Computed values

scalar-relativistic Hartree-Fock predicts that a free pair of neutral tellurium and bismuth atoms (zero of energy at infinitely separated atoms, lowest electronic state obtained) (remark: not checked against measurements) has an interaction energy (0.9 Å apart) of 617.3 eV, an interaction energy (1 Å apart) of 393.9 eV and an interaction energy (1.1 Å apart) of 254.1 eV.
scalar-relativistic CCSD(T) gives a free pair of neutral oxygen and krypton atoms (zero of energy at infinitely separated atoms, lowest electronic state obtained) (remark: not checked against measurements) an interaction energy (2.8 Å apart) of 0.053 eV.
scalar-relativistic r2SCAN gives a free pair of neutral fluorine and cadmium atoms (zero of energy at infinitely separated atoms, lowest electronic state obtained) (remark: not checked against measurements) an interaction energy (1.8 Å apart) of -2.385 eV.
scalar-relativistic Hartree-Fock predicts that an isolated pair of neutral Zn and Sb atoms (lowest electronic state found, relative to the separate atoms) (remark: not checked against measurements) has an interaction energy (0.3 Å apart) of 9384.5 eV, an interaction energy (0.35 Å apart) of 6299.5 eV, an interaction energy (0.4 Å apart) of 4432.6 eV, an interaction energy (0.45 Å apart) of 3157.9 eV, an interaction energy (0.5 Å apart) of 2246.2 eV and an interaction energy (0.6 Å apart) of 1219.5 eV.
scalar-relativistic ωB97M-V gives an isolated pair of neutral Ar and Pb atoms (lowest electronic state found, relative to the separate atoms) (remark: not checked against measurements; lacks spin-orbit coupling, which matters here) an interaction energy (2.8 Å apart) of 0.110 eV and an interaction energy (3 Å apart) of -0.002 eV.
scalar-relativistic ωB97M-V gives an isolated pair of neutral Mg and Ag atoms (lowest electronic state found, relative to the separate atoms) (remark: not checked against measurements) an interaction energy (0.5 Å apart) of 1087.4 eV, an interaction energy (0.6 Å apart) of 618.6 eV, an interaction energy (0.7 Å apart) of 374.4 eV, an interaction energy (0.8 Å apart) of 237.4 eV, an interaction energy (0.9 Å apart) of 154.0 eV and an interaction energy (1 Å apart) of 99.24 eV.
scalar-relativistic CCSD(T) predicts that a free pair of neutral nitrogen and nickel atoms (zero of energy at infinitely separated atoms, lowest electronic state obtained) (remark: not checked against measurements) has an interaction energy (0.9 Å apart) of 33.57 eV, an interaction energy (1 Å apart) of 18.49 eV, an interaction energy (1.1 Å apart) of 9.298 eV, an interaction energy (1.2 Å apart) of 3.781 eV, an interaction energy (1.3 Å apart) of 0.653 eV and an interaction energy (1.4 Å apart) of -1.131 eV.
scalar-relativistic r2SCAN gives an isolated pair of neutral Be and Lu atoms (lowest electronic state found, relative to the separate atoms) (remark: not checked against measurements) an interaction energy (1.6 Å apart) of 4.143 eV, an interaction energy (1.8 Å apart) of 1.838 eV, an interaction energy (2 Å apart) of 0.358 eV, an interaction energy (2.2 Å apart) of -0.344 eV and an interaction energy (2.4 Å apart) of -0.630 eV.
scalar-relativistic LDA predicts that a free pair of neutral sulfur and ruthenium atoms (zero of energy at infinitely separated atoms, lowest electronic state obtained) (remark: not checked against measurements) has an interaction energy (0.6 Å apart) of 732.7 eV, an interaction energy (0.7 Å apart) of 443.7 eV, an interaction energy (0.8 Å apart) of 273.4 eV, an interaction energy (0.9 Å apart) of 164.2 eV, an interaction energy (1 Å apart) of 97.53 eV and an interaction energy (1.1 Å apart) of 58.10 eV.
scalar-relativistic MP2 gives a free pair of neutral scandium and copper atoms (zero of energy at infinitely separated atoms, lowest electronic state obtained) (remark: not checked against measurements; less sure, as one determinant describes the pair poorly) an interaction energy (0.25 Å apart) of 6846.8 eV, an interaction energy (1 Å apart) of 72.13 eV, an interaction energy (1.1 Å apart) of 44.83 eV, an interaction energy (1.2 Å apart) of 27.50 eV, an interaction energy (1.3 Å apart) of 16.76 eV and an interaction energy (1.4 Å apart) of 10.34 eV.
scalar-relativistic MP2 predicts that a free pair of neutral sulfur and rhenium atoms (zero of energy at infinitely separated atoms, lowest electronic state obtained) (remark: not checked against measurements; lacks spin-orbit coupling, which matters here) has an interaction energy (1 Å apart) of 123.9 eV, an interaction energy (1.1 Å apart) of 76.74 eV, an interaction energy (1.2 Å apart) of 48.06 eV, an interaction energy (1.3 Å apart) of 28.36 eV, an interaction energy (1.4 Å apart) of 15.66 eV and an interaction energy (1.5 Å apart) of 7.521 eV.
scalar-relativistic LDA predicts that a free pair of neutral chromium and bromine atoms (zero of energy at infinitely separated atoms, lowest electronic state obtained) (remark: not checked against measurements) has an interaction energy (0.6 Å apart) of 779.0 eV, an interaction energy (0.7 Å apart) of 471.0 eV, an interaction energy (0.8 Å apart) of 289.9 eV, an interaction energy (0.9 Å apart) of 178.5 eV, an interaction energy (1 Å apart) of 111.2 eV and an interaction energy (1.1 Å apart) of 70.83 eV.